4H-carborundum (P6₃mc), interstitial Al, polytype 4H, defect charge +3, defect conc. 1E20/cm3, excl. free-carrier scattering by r2SCAN + T-matrix and Boltzmann transport (remark: this method missed its lab check on dopants that give free carriers; the defect's scattering is probably a little low) -> lattice thermal conductivity perpendicular to the c axis at 300 K 274 W/(m K), lattice thermal conductivity along the c axis at 300 K 243 W/(m K)
wurtzite AlN (P63mc), B on N's site, charge +4, B relaxed off the site, like an interstitial beside a vacancy, no free-carrier scattering, 1e20 defects/cm³, averaged over directions by r2SCAN + T-matrix and Boltzmann transport (remark: this method missed its lab check on dopants that give free carriers; the defect's scattering is probably a little low) -> κ_lat at 300 K with boundary scattering (L = 20 nm) 21.7 W/(m K), κ_lat at 300 K with boundary scattering (L = 100 nm) 37.5 W/(m K), κ_lat at 300 K with boundary scattering (L = 1000 nm) 61.1 W/(m K)